Computed values

Crystal, Symmetry, Theory, Calculated band gap Eg [eV]
rhombohedral La2TeBr2, R-3m, r²SCAN+rVV10, 0.00